compound & case & method & remark & ground-state Bader charge of Ir [e] & Bader charge on Ir in the core-hole state, including the charge of the hole [e] \\
\hline
bare Ir(111) & surface Ir atom (bonded to 9 Ir, and to 2 Si of the adsorbate; 0.1 Å above the adsorbate-free surface's top heavy atom) beside reacted Si2H6 (split into H2Si2 (on Ir) and 4 × H (on Ir)), coverage 0.98 per nm² & r²SCAN on r²SCAN+rVV10 geometries & other products may be lower & -0.81 & -0.86 \\